Relaxed structures from a DFT study of Sn on Ga's site next to interstitial H in GaN (P63mc)

They can include metastable forms and reference structures, such as a clean host or a free molecule. Learned potentials proposed many of the starting structures, and made any amorphous part.

A periodic cell (Ga77HN78Sn), relaxed in HSE06:
157
Lattice="11.1438 -2.7574 5.1846 -1.592 -8.2721 10.3692 6.3679 -5.5148 -10.3692" pbc="T T T"
N 7.96 -6.431 -8.425
Ga 6.368 -7.35 -7.779
N 12.735 -7.355 -5.824
N 6.37 -7.348 -5.828
N 9.551 -7.349 -5.829
N 4.759 -4.609 -5.781
Ga 6.375 -9.187 -5.204
Ga 4.776 -6.448 -5.167
Ga 7.96 -6.44 -5.174
Ga 11.142 -6.438 -5.182
N 6.379 -9.186 -3.257
N 9.564 -9.184 -3.25
N 12.736 -9.192 -3.233
N 15.913 -9.199 -3.229
N 4.779 -6.445 -3.219
N 7.958 -6.437 -3.223
N 11.14 -6.435 -3.231
N 3.183 -3.685 -3.221
N 6.367 -3.679 -3.224
Ga 4.765 -10.073 -2.667
Ga 7.974 -10.105 -2.618
Ga 11.144 -10.11 -2.594
Ga 14.321 -10.117 -2.594
Ga 6.373 -7.362 -2.577
Ga 9.551 -7.354 -2.591
Ga 12.723 -7.355 -2.59
Ga 4.779 -4.604 -2.589
Ga 7.96 -4.598 -2.59
Ga 15.865 -7.385 -2.534
N 6.456 -12.999 -0.741
N 8.014 -10.083 -0.689
N 4.709 -9.97 -0.741
N 11.159 -10.11 -0.641
N 14.33 -10.106 -0.644
N 6.377 -7.366 -0.626
N 12.734 -7.351 -0.637
N 3.166 -7.318 -0.642
N 9.559 -7.343 -0.639
N 4.788 -4.608 -0.637
N 7.963 -4.596 -0.636
N 11.143 -4.596 -0.646
N 3.21 -1.872 -0.641
Sn 4.895 -11.881 0.032
Ga 7.94 -11.916 0.019
Ga 11.139 -11.948 -0.001
Ga 14.315 -11.944 -0.023
Ga 6.391 -9.231 0.021
Ga 9.57 -9.182 -0.012
Ga 12.739 -9.189 0
Ga 4.787 -6.445 0
Ga 7.96 -6.438 0.002
Ga 11.144 -6.431 0
Ga 14.319 -6.435 0.016
Ga 3.197 -3.698 -0.002
Ga 6.371 -3.678 -0.001
Ga 9.554 -3.679 -0.006
Ga 1.616 -0.987 -0.012
H 6.365 -11.032 0.693
N 14.306 -11.933 1.921
N 3.188 -9.194 1.945
N 9.547 -9.194 1.948
N 9.559 -14.713 1.956
N 7.994 -11.974 1.995
N 11.149 -11.949 1.955
N 12.73 -9.187 1.953
N 6.365 -9.149 1.996
N 1.59 -6.434 1.953
N 4.774 -6.427 1.954
N 7.964 -6.425 1.958
N 11.14 -6.437 1.954
N 3.185 -3.676 1.951
N 6.372 -3.678 1.954
N 9.557 -3.674 1.952
N 4.718 -11.982 2.105
Ga 6.39 -12.875 2.631
Ga 9.573 -12.879 2.608
Ga 12.737 -12.864 2.586
Ga 4.782 -10.087 2.632
Ga 7.953 -10.115 2.594
Ga 11.138 -10.111 2.589
Ga 14.32 -10.104 2.589
Ga 3.187 -7.351 2.587
Ga 9.548 -7.358 2.59
Ga 12.731 -7.353 2.594
Ga 6.37 -7.328 2.609
Ga 1.594 -4.593 2.584
Ga 4.777 -4.593 2.589
Ga 7.965 -4.593 2.59
Ga 11.145 -4.601 2.585
Ga 3.188 -1.837 2.588
Ga 6.371 -1.842 2.589
N 14.315 -15.631 4.54
N 12.723 -12.866 4.544
N 1.601 -10.117 4.542
N 11.138 -10.109 4.546
N 3.189 -7.355 4.538
N 9.546 -7.357 4.546
N 12.73 -7.345 4.548
N 1.598 -4.593 4.533
N 4.779 -4.595 4.541
N 7.961 -4.595 4.546
N 11.138 -4.606 4.543
N 6.37 -12.873 4.573
N 9.555 -12.873 4.562
N 4.774 -10.106 4.573
N 7.957 -10.112 4.553
N 6.367 -7.343 4.563
Ga 12.718 -14.7 5.19
Ga 4.77 -11.953 5.192
Ga 7.963 -11.949 5.192
Ga 11.136 -11.946 5.189
Ga 14.283 -11.897 5.172
Ga 3.181 -9.187 5.195
Ga 6.371 -9.186 5.192
Ga 9.546 -9.194 5.184
Ga 12.722 -9.177 5.184
Ga 1.601 -6.431 5.165
Ga 4.773 -6.431 5.188
Ga 7.959 -6.434 5.188
Ga 11.135 -6.441 5.183
Ga 3.19 -3.673 5.173
Ga 6.367 -3.678 5.184
Ga 9.549 -3.692 5.189
N 12.724 -14.711 7.142
N 7.96 -11.948 7.144
N 11.147 -11.95 7.142
N 3.182 -9.189 7.146
N 6.367 -9.193 7.144
N 9.551 -9.192 7.139
N 1.604 -6.431 7.111
N 4.772 -6.433 7.14
N 7.958 -6.438 7.141
N 11.142 -6.432 7.137
Ga 0.027 -7.384 7.702
Ga 9.551 -12.87 7.773
Ga 12.741 -12.87 7.776
Ga 1.597 -10.12 7.776
Ga 4.775 -10.112 7.779
Ga 7.959 -10.11 7.778
Ga 11.144 -10.11 7.774
Ga 6.361 -7.355 7.773
Ga 9.551 -7.354 7.774
Ga 3.181 -7.349 7.789
N 4.778 -10.111 9.733
N 7.962 -10.11 9.733
N 11.147 -10.112 9.728
N 6.362 -7.355 9.724
N 9.551 -7.351 9.728
N 3.179 -7.346 9.74
Ga 11.147 -11.961 10.346
Ga 3.187 -9.185 10.369
Ga 6.367 -9.19 10.364
Ga 9.554 -9.191 10.358
N 11.148 -11.98 12.29
N 6.371 -9.19 12.322
N 9.561 -9.188 12.322
Ga 7.962 -10.109 12.939

A periodic cell (Ga77HN78Sn, charge +1, net moment 1 μB), relaxed in HSE06:
157
Lattice="11.1438 -2.7574 5.1846 -1.592 -8.2721 10.3692 6.3679 -5.5148 -10.3692" pbc="T T T"
N 7.954 -6.433 -8.41
Ga 6.357 -7.355 -7.767
N 9.542 -7.354 -5.826
N 12.707 -7.357 -5.828
N 6.365 -7.35 -5.821
N 4.767 -4.604 -5.796
Ga 6.379 -9.189 -5.193
Ga 4.773 -6.442 -5.172
Ga 7.956 -6.437 -5.177
Ga 11.124 -6.434 -5.185
N 6.377 -9.19 -3.238
N 9.556 -9.19 -3.233
N 12.737 -9.189 -3.233
N 15.915 -9.187 -3.23
N 4.777 -6.444 -3.224
N 7.96 -6.434 -3.229
N 11.138 -6.435 -3.235
N 3.185 -3.695 -3.23
N 6.367 -3.679 -3.229
Ga 4.775 -10.078 -2.631
Ga 7.968 -10.111 -2.606
Ga 11.148 -10.108 -2.595
Ga 14.321 -10.114 -2.591
Ga 6.373 -7.351 -2.592
Ga 9.55 -7.353 -2.593
Ga 12.721 -7.355 -2.59
Ga 4.782 -4.605 -2.593
Ga 7.96 -4.595 -2.594
Ga 15.871 -7.372 -2.544
N 4.756 -10.001 -0.667
N 11.141 -4.604 -0.651
N 7.962 -10.105 -0.643
N 11.15 -10.109 -0.64
N 14.329 -10.108 -0.64
N 9.554 -7.353 -0.64
N 12.734 -7.353 -0.639
N 3.173 -7.329 -0.639
N 6.38 -7.345 -0.639
N 4.795 -4.615 -0.642
N 7.967 -4.596 -0.641
N 3.222 -1.9 -0.637
Sn 4.791 -11.958 0.009
Ga 8.083 -11.9 0.036
Ga 11.193 -11.944 0.003
Ga 14.339 -11.944 -0.007
Ga 6.39 -9.158 0.009
Ga 9.567 -9.181 -0.001
Ga 12.739 -9.188 0
Ga 4.783 -6.44 0
Ga 7.969 -6.428 -0.001
Ga 11.144 -6.436 -0.002
Ga 14.321 -6.438 0.007
Ga 3.207 -3.72 0
Ga 6.377 -3.685 -0.002
Ga 9.556 -3.683 -0.011
Ga 1.608 -1.05 0.034
N 14.32 -11.943 1.947
N 9.551 -3.685 1.946
N 9.548 -14.706 1.954
N 7.956 -11.946 1.961
N 11.146 -11.947 1.957
N 3.179 -9.185 1.955
N 6.364 -9.193 1.958
N 9.548 -9.195 1.952
N 12.731 -9.192 1.953
N 1.588 -6.431 1.955
N 4.778 -6.436 1.952
N 7.961 -6.437 1.952
N 11.142 -6.439 1.953
N 3.188 -3.681 1.952
N 6.369 -3.678 1.952
N 4.742 -11.93 2.09
Ga 6.38 -12.876 2.627
Ga 9.561 -12.871 2.599
Ga 12.735 -12.866 2.592
Ga 4.768 -10.061 2.643
Ga 7.959 -10.102 2.606
Ga 11.142 -10.109 2.594
Ga 14.322 -10.104 2.592
Ga 9.551 -7.356 2.59
Ga 12.732 -7.358 2.593
Ga 3.183 -7.343 2.589
Ga 6.371 -7.347 2.595
Ga 1.592 -4.59 2.584
Ga 4.779 -4.598 2.592
Ga 7.956 -4.602 2.588
Ga 11.144 -4.601 2.577
Ga 3.189 -1.847 2.596
Ga 6.362 -1.843 2.589
N 14.22 -15.661 4.516
N 9.547 -12.867 4.548
N 12.728 -12.865 4.549
N 1.602 -10.119 4.541
N 11.138 -10.108 4.547
N 3.194 -7.356 4.538
N 6.37 -7.358 4.545
N 9.548 -7.357 4.544
N 12.733 -7.35 4.547
N 1.597 -4.586 4.533
N 4.774 -4.598 4.543
N 7.947 -4.609 4.542
N 11.133 -4.597 4.54
N 6.37 -12.869 4.562
N 4.775 -10.1 4.577
N 7.956 -10.11 4.552
Ga 1.612 -6.423 5.15
Ga 12.668 -14.695 5.194
Ga 4.772 -11.948 5.19
Ga 7.959 -11.945 5.193
Ga 11.131 -11.942 5.187
Ga 14.284 -11.9 5.194
Ga 3.178 -9.185 5.196
Ga 6.371 -9.187 5.2
Ga 9.548 -9.192 5.188
Ga 12.723 -9.182 5.186
Ga 4.783 -6.434 5.178
Ga 7.956 -6.443 5.184
Ga 11.135 -6.447 5.182
Ga 3.187 -3.677 5.182
Ga 6.36 -3.68 5.183
Ga 9.525 -3.711 5.19
N 12.725 -14.706 7.14
N 7.959 -11.946 7.141
N 11.142 -11.948 7.14
N 3.18 -9.19 7.149
N 6.371 -9.191 7.148
N 9.552 -9.19 7.142
N 1.623 -6.421 7.096
N 4.794 -6.429 7.13
N 7.967 -6.433 7.137
N 11.143 -6.428 7.134
Ga 0.021 -7.365 7.609
Ga 9.547 -12.871 7.769
Ga 12.733 -12.867 7.778
Ga 1.597 -10.141 7.765
Ga 4.778 -10.114 7.776
Ga 7.962 -10.111 7.779
Ga 11.142 -10.109 7.776
Ga 6.379 -7.352 7.776
Ga 9.555 -7.352 7.775
Ga 3.216 -7.342 7.763
H 1.329 -8.12 9.16
N 0.49 -7.635 9.507
N 4.792 -10.121 9.729
N 7.967 -10.112 9.736
N 11.149 -10.112 9.737
N 3.26 -7.354 9.732
N 6.396 -7.355 9.726
N 9.563 -7.351 9.733
Ga 11.145 -11.97 10.335
Ga 3.215 -9.209 10.375
Ga 6.373 -9.19 10.359
Ga 9.553 -9.188 10.352
N 11.146 -11.982 12.281
N 6.357 -9.186 12.314
N 9.546 -9.188 12.341
Ga 7.93 -10.124 12.921

A periodic cell (Ga77HN78Sn, charge +2), relaxed in HSE06:
157
Lattice="11.1438 -2.7574 5.1846 -1.592 -8.2721 10.3692 6.3679 -5.5148 -10.3692" pbc="T T T"
N 7.959 -6.426 -8.413
Ga 6.366 -7.353 -7.772
N 9.546 -7.357 -5.826
N 12.713 -7.365 -5.831
N 6.367 -7.346 -5.822
N 4.771 -4.596 -5.812
Ga 6.374 -9.186 -5.194
Ga 4.77 -6.439 -5.184
Ga 7.962 -6.44 -5.18
Ga 11.13 -6.438 -5.184
N 6.376 -9.182 -3.232
N 9.559 -9.191 -3.235
N 12.736 -9.194 -3.236
N 15.917 -9.193 -3.235
N 4.774 -6.429 -3.234
N 7.968 -6.428 -3.232
N 11.143 -6.433 -3.234
N 3.183 -3.676 -3.228
N 6.366 -3.678 -3.222
Ga 4.767 -10.085 -2.663
Ga 7.973 -10.11 -2.615
Ga 11.147 -10.113 -2.596
Ga 14.318 -10.118 -2.594
Ga 9.556 -7.354 -2.597
Ga 12.724 -7.359 -2.592
Ga 15.875 -7.381 -2.558
Ga 6.372 -7.329 -2.624
Ga 4.772 -4.593 -2.591
Ga 7.96 -4.593 -2.589
N 6.442 -12.903 -0.663
N 4.766 -10.022 -0.68
N 6.372 -7.306 -0.659
N 7.961 -10.104 -0.646
N 11.146 -10.111 -0.641
N 14.327 -10.109 -0.645
N 9.555 -7.353 -0.64
N 12.736 -7.352 -0.641
N 3.177 -7.334 -0.643
N 4.776 -4.593 -0.637
N 7.962 -4.59 -0.637
N 11.145 -4.598 -0.639
N 3.193 -1.847 -0.637
Ga 6.394 -9.115 -0.13
Sn 4.761 -11.953 -0.025
Ga 8.018 -11.939 -0.001
Ga 11.159 -11.946 0
Ga 14.322 -11.944 -0.012
Ga 9.568 -9.184 -0.01
Ga 12.738 -9.188 -0.005
Ga 4.768 -6.419 -0.012
Ga 7.978 -6.419 -0.015
Ga 11.148 -6.433 -0.002
Ga 14.319 -6.434 0.009
Ga 3.186 -3.683 0
Ga 6.368 -3.676 -0.004
Ga 9.555 -3.68 -0.01
Ga 1.611 -0.965 0.008
H 6.439 -10.331 1.637
N 14.313 -11.94 1.944
N 6.354 -9.337 1.895
N 3.149 -9.183 1.949
N 12.744 -9.184 1.949
N 4.781 -6.466 1.947
N 7.96 -6.464 1.945
N 9.547 -3.695 1.947
N 9.545 -14.708 1.951
N 4.77 -11.937 2.031
N 7.957 -11.926 1.961
N 11.142 -11.947 1.956
N 9.587 -9.18 1.95
N 1.588 -6.43 1.956
N 11.147 -6.43 1.953
N 3.184 -3.685 1.953
N 6.365 -3.689 1.951
Ga 6.398 -12.888 2.641
Ga 9.566 -12.882 2.595
Ga 12.731 -12.871 2.586
Ga 11.18 -10.111 2.596
Ga 14.328 -10.101 2.583
Ga 3.165 -7.343 2.601
Ga 6.374 -7.276 2.621
Ga 9.573 -7.346 2.6
Ga 12.738 -7.349 2.593
Ga 1.588 -4.592 2.594
Ga 4.771 -4.597 2.59
Ga 7.955 -4.601 2.585
Ga 11.146 -4.597 2.589
Ga 3.186 -1.847 2.594
Ga 6.357 -1.847 2.585
Ga 4.643 -10.094 2.689
Ga 8.124 -10.129 2.688
N 14.242 -15.673 4.513
N 9.548 -12.869 4.545
N 12.732 -12.871 4.545
N 1.591 -10.113 4.547
N 11.146 -10.109 4.549
N 3.183 -7.359 4.546
N 6.366 -7.381 4.532
N 9.555 -7.355 4.549
N 12.733 -7.346 4.546
N 1.593 -4.594 4.545
N 4.773 -4.61 4.539
N 7.943 -4.621 4.538
N 11.143 -4.589 4.547
N 6.372 -12.864 4.567
N 4.764 -10.109 4.586
N 7.975 -10.109 4.584
Ga 12.672 -14.703 5.188
Ga 4.77 -11.962 5.207
Ga 7.967 -11.96 5.213
Ga 11.134 -11.944 5.187
Ga 14.283 -11.903 5.181
Ga 3.161 -9.184 5.215
Ga 6.369 -9.203 5.207
Ga 9.574 -9.181 5.218
Ga 12.729 -9.176 5.187
Ga 7.962 -6.451 5.192
Ga 1.594 -6.429 5.177
Ga 4.768 -6.441 5.188
Ga 11.146 -6.434 5.189
Ga 3.186 -3.68 5.18
Ga 6.357 -3.687 5.182
Ga 9.525 -3.732 5.188
N 12.731 -14.707 7.136
N 11.132 -11.945 7.138
N 6.369 -9.195 7.146
N 1.604 -6.432 7.133
N 4.782 -6.438 7.134
N 7.959 -6.44 7.137
N 11.142 -6.428 7.141
N 7.96 -11.945 7.153
N 3.181 -9.19 7.154
N 9.555 -9.187 7.158
Ga 0.026 -7.366 7.726
Ga 9.547 -12.871 7.781
Ga 12.7 -12.871 7.784
Ga 1.593 -10.116 7.78
Ga 4.775 -10.113 7.782
Ga 7.963 -10.108 7.789
Ga 11.143 -10.11 7.787
Ga 3.195 -7.353 7.777
Ga 6.368 -7.356 7.78
Ga 9.553 -7.349 7.787
N 4.777 -10.112 9.732
N 7.962 -10.108 9.743
N 11.145 -10.112 9.742
N 3.203 -7.354 9.732
N 6.371 -7.354 9.729
N 9.554 -7.35 9.744
Ga 11.14 -11.955 10.365
Ga 3.19 -9.196 10.367
Ga 6.363 -9.19 10.361
Ga 9.553 -9.191 10.367
N 11.145 -11.957 12.32
N 6.353 -9.192 12.316
N 9.549 -9.196 12.35
Ga 7.929 -10.129 12.905

A periodic cell (Ga77HN78Sn, charge +2), relaxed in HSE06:
157
Lattice="11.1438 -2.7574 5.1846 -1.592 -8.2721 10.3692 6.3679 -5.5148 -10.3692" pbc="T T T"
N 7.961 -6.447 -8.427
Ga 6.363 -7.372 -7.771
N 6.375 -7.357 -5.828
N 9.554 -7.362 -5.826
N 12.731 -7.368 -5.833
N 4.787 -4.607 -5.819
Ga 6.383 -9.195 -5.201
Ga 11.143 -6.451 -5.182
Ga 4.784 -6.446 -5.183
Ga 7.966 -6.447 -5.181
N 6.386 -9.19 -3.242
N 9.556 -9.199 -3.233
N 12.741 -9.199 -3.237
N 15.926 -9.201 -3.242
N 4.783 -6.443 -3.235
N 7.967 -6.436 -3.235
N 11.153 -6.445 -3.238
N 3.19 -3.692 -3.237
N 6.372 -3.681 -3.234
Ga 4.784 -10.084 -2.663
Ga 7.967 -10.116 -2.617
Ga 11.151 -10.113 -2.601
Ga 14.326 -10.123 -2.598
Ga 9.558 -7.353 -2.606
Ga 12.739 -7.364 -2.598
Ga 15.896 -7.386 -2.565
Ga 6.378 -7.348 -2.602
Ga 4.784 -4.604 -2.6
Ga 7.964 -4.598 -2.597
N 4.806 -10.029 -0.682
N 9.563 -7.323 -0.653
N 11.145 -4.603 -0.66
N 7.983 -10.058 -0.643
N 11.151 -10.111 -0.64
N 14.337 -10.113 -0.647
N 12.747 -7.357 -0.647
N 3.19 -7.345 -0.647
N 6.381 -7.333 -0.647
N 4.786 -4.602 -0.648
N 7.96 -4.588 -0.646
N 3.192 -1.86 -0.649
Sn 4.789 -11.938 -0.014
Ga 11.218 -11.947 -0.003
Ga 14.342 -11.947 -0.016
Ga 12.754 -9.19 -0.005
Ga 6.404 -9.127 0.018
Ga 9.611 -9.115 -0.002
Ga 4.782 -6.429 -0.004
Ga 7.969 -6.414 -0.004
Ga 11.162 -6.428 -0.012
Ga 14.336 -6.444 -0.002
Ga 3.197 -3.708 -0.007
Ga 6.369 -3.678 -0.007
Ga 9.557 -3.687 -0.021
Ga 1.563 -1.104 0.015
Ga 8.355 -11.673 0.203
N 11.15 -11.955 1.949
N 14.327 -11.946 1.941
N 3.2 -9.203 1.944
N 9.555 -9.202 1.948
N 12.739 -9.2 1.947
N 11.145 -6.456 1.941
N 4.779 -6.442 1.948
N 7.963 -6.445 1.948
N 3.187 -3.686 1.945
N 6.367 -3.685 1.946
N 9.551 -3.696 1.937
N 9.547 -14.71 1.958
N 4.802 -11.959 2.02
N 7.989 -11.932 2.012
N 6.375 -9.196 1.958
N 1.597 -6.445 1.951
Ga 6.406 -12.906 2.624
Ga 9.596 -12.897 2.637
Ga 12.748 -12.875 2.585
Ga 4.784 -10.077 2.633
Ga 11.155 -10.113 2.595
Ga 14.332 -10.106 2.583
Ga 3.189 -7.355 2.589
Ga 9.555 -7.357 2.591
Ga 12.74 -7.363 2.585
Ga 6.369 -7.343 2.597
Ga 1.597 -4.606 2.584
Ga 4.777 -4.604 2.588
Ga 7.954 -4.608 2.58
Ga 11.135 -4.626 2.567
Ga 3.191 -1.86 2.597
Ga 6.364 -1.855 2.584
Ga 7.965 -10.069 2.653
N 14.286 -15.678 4.507
N 6.383 -12.878 4.549
N 12.754 -12.88 4.541
N 1.611 -10.127 4.532
N 11.149 -10.122 4.545
N 3.189 -7.364 4.543
N 6.364 -7.365 4.546
N 9.541 -7.381 4.541
N 12.738 -7.363 4.54
N 11.108 -4.653 4.528
N 1.601 -4.602 4.539
N 4.775 -4.606 4.541
N 7.945 -4.618 4.534
N 9.566 -12.878 4.565
N 4.781 -10.116 4.561
N 7.961 -10.115 4.574
Ga 12.696 -14.713 5.182
Ga 4.785 -11.958 5.189
Ga 7.97 -11.957 5.197
Ga 11.156 -11.953 5.192
Ga 14.307 -11.911 5.184
Ga 3.184 -9.197 5.189
Ga 6.368 -9.193 5.204
Ga 9.56 -9.206 5.198
Ga 12.737 -9.195 5.182
Ga 7.955 -6.455 5.18
Ga 11.13 -6.486 5.181
Ga 1.603 -6.437 5.16
Ga 4.777 -6.44 5.181
Ga 3.19 -3.686 5.179
Ga 6.362 -3.692 5.179
Ga 9.526 -3.743 5.182
N 12.751 -14.719 7.126
N 7.965 -11.956 7.139
N 11.158 -11.959 7.14
N 3.18 -9.192 7.145
N 6.367 -9.198 7.147
N 9.558 -9.201 7.147
N 1.581 -6.446 7.135
N 4.775 -6.439 7.14
N 7.964 -6.442 7.132
N 11.148 -6.445 7.133
Ga -0.03 -7.405 7.576
Ga 9.557 -12.879 7.762
Ga 12.748 -12.88 7.77
Ga 1.596 -10.132 7.759
Ga 4.775 -10.117 7.776
Ga 7.961 -10.119 7.772
Ga 11.151 -10.12 7.776
Ga 3.186 -7.354 7.757
Ga 6.373 -7.36 7.765
Ga 9.555 -7.361 7.771
N -0.057 -7.571 9.571
H 0.949 -7.448 9.627
N 4.766 -10.106 9.729
N 7.956 -10.117 9.726
N 11.146 -10.12 9.738
N 6.39 -7.363 9.719
N 9.562 -7.353 9.727
N 3.19 -7.343 9.738
Ga 11.151 -11.981 10.32
Ga 9.542 -9.191 10.331
Ga 3.181 -9.207 10.382
Ga 6.364 -9.2 10.355
N 11.139 -12.005 12.271
N 6.355 -9.195 12.311
N 9.527 -9.187 12.311
Ga 7.93 -10.135 12.896

A periodic cell (Ga77HN78Sn, charge +1, net moment 1 μB), relaxed in HSE06:
157
Lattice="11.1438 -2.7574 5.1846 -1.592 -8.2721 10.3692 6.3679 -5.5148 -10.3692" pbc="T T T"
N 7.961 -6.426 -8.412
Ga 6.366 -7.351 -7.773
N 9.547 -7.358 -5.827
N 12.712 -7.365 -5.831
N 6.367 -7.346 -5.823
N 4.768 -4.599 -5.806
Ga 6.375 -9.186 -5.197
Ga 4.77 -6.44 -5.183
Ga 7.962 -6.441 -5.18
Ga 11.131 -6.439 -5.185
N 6.378 -9.181 -3.237
N 9.56 -9.191 -3.238
N 12.736 -9.194 -3.237
N 15.915 -9.194 -3.235
N 4.774 -6.431 -3.233
N 7.969 -6.429 -3.232
N 11.142 -6.434 -3.234
N 3.183 -3.675 -3.226
N 6.366 -3.679 -3.222
Ga 4.768 -10.085 -2.664
Ga 7.974 -10.11 -2.617
Ga 11.148 -10.114 -2.597
Ga 14.319 -10.118 -2.595
Ga 9.556 -7.354 -2.597
Ga 12.724 -7.36 -2.592
Ga 15.876 -7.381 -2.556
Ga 6.372 -7.331 -2.624
Ga 4.772 -4.593 -2.592
Ga 7.961 -4.593 -2.591
N 6.451 -12.911 -0.672
N 4.765 -10.009 -0.69
N 6.375 -7.303 -0.66
N 7.966 -10.103 -0.649
N 11.148 -10.111 -0.642
N 14.326 -10.11 -0.646
N 9.556 -7.352 -0.641
N 12.735 -7.353 -0.64
N 3.174 -7.332 -0.643
N 4.777 -4.594 -0.638
N 7.963 -4.589 -0.639
N 11.145 -4.599 -0.641
N 3.195 -1.851 -0.636
Ga 6.396 -9.115 -0.136
Sn 4.766 -11.949 -0.018
Ga 8.014 -11.94 -0.001
Ga 11.16 -11.946 0
Ga 14.322 -11.945 -0.014
Ga 9.569 -9.185 -0.009
Ga 12.739 -9.189 -0.005
Ga 4.768 -6.421 -0.014
Ga 7.979 -6.417 -0.015
Ga 11.148 -6.433 -0.002
Ga 14.319 -6.434 0.01
Ga 3.187 -3.684 -0.001
Ga 6.369 -3.676 -0.005
Ga 1.611 -0.963 0.007
H 6.41 -10.329 1.608
N 14.313 -11.94 1.939
N 6.36 -9.34 1.898
N 12.745 -9.184 1.949
N 4.78 -6.463 1.945
N 7.96 -6.462 1.944
N 9.548 -3.695 1.943
N 9.548 -14.71 1.95
N 7.963 -11.931 1.963
N 11.145 -11.947 1.955
N 3.15 -9.181 1.95
N 9.586 -9.181 1.951
N 1.588 -6.428 1.955
N 11.147 -6.431 1.953
N 3.185 -3.684 1.951
N 6.366 -3.689 1.95
N 4.769 -11.938 2.053
Ga 6.398 -12.886 2.642
Ga 9.567 -12.883 2.595
Ga 12.734 -12.871 2.585
Ga 11.178 -10.112 2.595
Ga 14.328 -10.103 2.584
Ga 3.165 -7.343 2.6
Ga 6.373 -7.278 2.617
Ga 9.572 -7.348 2.599
Ga 12.738 -7.349 2.593
Ga 1.589 -4.591 2.591
Ga 4.773 -4.597 2.589
Ga 7.957 -4.6 2.586
Ga 11.146 -4.596 2.588
Ga 3.187 -1.846 2.593
Ga 6.36 -1.847 2.585
Ga 4.643 -10.096 2.696
Ga 8.112 -10.13 2.681
N 14.238 -15.676 4.507
N 9.549 -12.87 4.547
N 12.731 -12.871 4.544
N 1.591 -10.113 4.548
N 11.145 -10.109 4.548
N 3.182 -7.358 4.546
N 6.365 -7.382 4.531
N 9.554 -7.356 4.549
N 12.732 -7.347 4.546
N 1.594 -4.594 4.542
N 4.774 -4.611 4.538
N 7.943 -4.623 4.537
N 11.142 -4.592 4.546
N 6.373 -12.866 4.572
N 4.762 -10.107 4.594
N 7.974 -10.11 4.583
Ga 12.677 -14.705 5.187
Ga 4.769 -11.963 5.205
Ga 7.968 -11.96 5.212
Ga 11.135 -11.946 5.185
Ga 14.286 -11.905 5.18
Ga 3.16 -9.183 5.216
Ga 6.369 -9.204 5.207
Ga 9.572 -9.182 5.214
Ga 12.728 -9.177 5.187
Ga 7.961 -6.452 5.19
Ga 1.594 -6.429 5.174
Ga 4.768 -6.441 5.187
Ga 11.145 -6.434 5.188
Ga 3.187 -3.68 5.178
Ga 6.358 -3.687 5.181
Ga 9.527 -3.727 5.186
N 12.73 -14.708 7.137
N 11.134 -11.945 7.138
N 6.369 -9.195 7.146
N 1.605 -6.431 7.128
N 4.782 -6.438 7.133
N 7.959 -6.441 7.136
N 11.143 -6.427 7.14
N 7.961 -11.945 7.152
N 3.18 -9.189 7.156
N 9.556 -9.187 7.155
Ga 0.025 -7.366 7.725
Ga 9.548 -12.872 7.779
Ga 12.703 -12.872 7.783
Ga 1.591 -10.115 7.782
Ga 4.774 -10.113 7.781
Ga 7.963 -10.108 7.787
Ga 11.143 -10.11 7.785
Ga 3.193 -7.351 7.778
Ga 6.368 -7.356 7.778
Ga 9.554 -7.348 7.784
N 4.776 -10.113 9.73
N 7.962 -10.108 9.74
N 11.145 -10.112 9.738
N 3.204 -7.353 9.732
N 6.371 -7.354 9.726
N 9.554 -7.35 9.739
Ga 7.964 -11.951 10.357
Ga 11.14 -11.955 10.363
Ga 3.19 -9.195 10.367
Ga 6.363 -9.19 10.358
Ga 9.553 -9.191 10.364
N 11.145 -11.958 12.316
N 6.354 -9.191 12.312
N 9.55 -9.195 12.341
Ga 7.933 -10.128 12.906
